Computed values

Crystal & Case & Method & E$_{vac}$ − E$_{CBM}$ [eV] \\
\hline
Sc$_4$Te$_3$Se$_3$ & sheet & PBE & 4.80 \\